Computed values

We ran PBEsol on r2SCAN geometries on B on Ti's site in amorphous Ti42C17N41 (mean over sites) (remark: not checked against measurements; a learned potential made the glass; some hops differ from the host atom's; only 1 site gave a value; sites were chosen for an easy hop of the host's atom) and found that its E$_{bind}$ to an adjacent Ti vacancy (> 0 for attraction) is 0.02 eV and its vacancy-hop activation energy relative to Ti self-diffusion (migration barrier difference minus binding energy) is 0.85 eV. We ran PBEsol on r2SCAN geometries on an Zn atom occupying an Ti site in amorphous Ru$_{50}$Ti$_{50}$ (mean over sites) (remark: not checked against measurements; a learned potential made the glass; only 1 site gave a value; sites were chosen for an easy hop of the host's atom) and found that its E$_{bind}$ to an adjacent Ti vacancy (> 0 for attraction) is 0.03 eV and its ΔE‡ for the hop into a neighboring Ti vacancy is 0.94 eV.